Calculated properties

rhombohedral HgZn<sub>3</sub>Se<sub>3</sub>Te in No. 160 was studied in DFT (PBEsol), where its V/N equals 25.3 A^3/atom.
monoclinic Al<sub>5</sub>Te<sub>6</sub> in No. 12 was studied in DFT (PBEsol), where its incompressibility equals 52 GPa.